Calculated properties

Au2Ge4La3Zn2 in Immm / DFT (r2SCAN) / plasma frequency: 2.76 eV / rms Fermi velocity: 4.12 ×10⁵ m/s / resistivity times mean free path: 31.1 ×10⁻¹⁶ Ω m² / lowest plasma frequency: 1.80 eV / highest plasma frequency: 3.25 eV / resistivity times mean free path along best axis: 20.8 ×10⁻¹⁶ Ω m²